| crystal | case | theory | remark | log10 of the backward rate constant in s⁻¹ (300 °C, per site at unit coverages) |
|---|---|---|---|---|
| reaction Mo(CH2CHCH2)Cp(CO)2* + O* → MoCp(CO)2* + CH2CH(CH2)O* on Mo(321) | - | harmonic transition-state theory on rev-vdW-DF2 | this method missed its lab check on barriers; the path may rise further; the barrier may be far too high, as the path may not begin at the reactant's lowest pose; only an estimate, as no saddle converged | 2.4 |
| the reaction RhCl(PF3)* → Rh(PF3)* + Cl* on Rh(100) | - | harmonic transition-state theory on RPBE//rev-vdW-DF2 | a ligand is bound by another atom than usual | 12.7 |
| the reaction HCOOH* → HCOO* + H* on Ru(10-15) precovered with 1.2 dmbd per nm² | 1.69 nm² cell, dmbd: 2,3-dimethylbutadiene | harmonic transition-state theory on optB88-vdW//rev-vdW-DF2 | the same calculation in rev-vdW-DF2 missed its lab check on clean surfaces' barriers | -1.6 |